Simulation summary

compound  space group  system  method  remark  result
ordered Cd0.5Zn0.5Te  P3m1, No. 156  vanadium replacing Zn, substituted fraction x = 1/9  r2SCAN+rVV10  -  net spin magnetization integrated over the cell 3 μ_B; maximum site-projected spin moment 2.685 μ_B
La2SbSe(11-20) surface  R-3m, No. 166  slab thickness = 8.9 Å  HSE06  doubtful: it includes the strain energy of another functional's geometry  surface formation energy 0.93 J/m^2
ScAgV2O7  C2  Nb substituting for V, 1 in 6  HSE06  -  calculated largest eigenvalue gap in the neighborhood of the Fermi level 3.602 eV; calculated gap between the highest occupied and lowest unoccupied levels 3.602 eV
BaAgSn  P4/nmm  -  PBEsol+SOC  -  lowest zone-centre optic mode frequency (negative when imaginary) 35.24 cm⁻¹